First-principles data

Cu2PbGeS2Se2 (C2); MACE-MPA-0 (machine-learned potential); heat of formation -0.30 eV/atom